Computed values

We ran RPBE on rescaled rev-vdW-DF2 geometries on subsurface interstitial O under the Si/Ti-terminated C54-TiSi2(131) surface (axes a < b < c, the most weakly bound atom of an adsorbed layer of 9.5 O atoms/nm² (7 per cell), with the others left on the surface, most stable site up to 2.15 Å deep) (remark: the same calculation in rev-vdW-DF2 missed its lab check on pure metals) and found that its energy relative to O on the surface is 0.47 eV.